When Cm2Ti2O5S2 [I4/mmm] is calculated with r²SCAN+rVV10, the theoretical electronic band gap is 1.04 eV. When rhombohedral ScI3 [R-3] is calculated with hybrid DFT (HSE06), the theoretical electronic band gap is 3.04 eV.